{"formula": "rhombohedral Cd1 Mn1 O2", "sg": "R3̄m, no. 166", "xc": "DFT (PBE)", "remark": "not the ground state", "net spin moment [μB per atom]": 1.24}